First-principles data

## Gd$_6$TeO$_{12}$ in R$\bar{3}$
PBEsol results
total magnetic moment per atom: 2.21 μB per atom

## Ca2CoNi2 in C2/m
PET-OMat-S (machine-learned potential) results
remark: not the ground state
average volume per atom: 18.3 Å3/atom